Calculated properties

Formula; Space group; Functional; Result
Pd-Pt-Sn compound PdPt14Sn; Amm2, orthorhombic; r2SCAN meta-GGA; "average Bader volume of Pd 14.1 Å^3; average Bader volume of Pt 15.8 Å^3; average Bader volume of Sn 13.1 Å^3"
Cu3TeS3Cl; R3m; r2SCAN meta-GGA; "average Bader volume of Cu 13.7 Å^3; average Bader volume of Te 26.0 Å^3; average Bader volume of S 22.8 Å^3; average Bader volume of Cl 24.5 Å^3"
Ca-La-Pd compound CaLa2Pd; Cmcm, orthorhombic; r2SCAN meta-GGA; "average Bader volume of Ca 18.5 Å^3; average Bader volume of La 37.7 Å^3; average Bader volume of Pd 36.2 Å^3"
MnSnO(PO4); P-1; r2SCAN+U; "average Bader volume of Mn 9.8 Å^3; average Bader volume of Sn 15.0 Å^3; average Bader volume of P 2.8 Å^3; average Bader volume of O 13.2 Å^3"
C24H16Cl2Cu2N2O2; P-1; r2SCAN+rVV10; "average Bader volume of N 12.6 Å^3; average Bader volume of H 6.3 Å^3; average Bader volume of Cu 13.8 Å^3; average Bader volume of C 10.1 Å^3; average Bader volume of O 14.1 Å^3; average Bader volume of Cl 27.0 Å^3"
CrP4O12; P-1, triclinic; r2SCAN+U; "average Bader volume of Cr 7.2 Å^3; average Bader volume of P 2.9 Å^3; average Bader volume of O 16.0 Å^3"
Mg-In-Ga compound MgIn12Ga7; R-3, rhombohedral; r2SCAN meta-GGA; "average Bader volume of Mg 7.0 Å^3; average Bader volume of In 25.9 Å^3; average Bader volume of Ga 21.6 Å^3"
CuH10As4O16; P-1, triclinic; r2SCAN+U+rVV10; "average Bader volume of Cu 9.5 Å^3; average Bader volume of H 1.5 Å^3; average Bader volume of As 7.6 Å^3; average Bader volume of O 15.8 Å^3"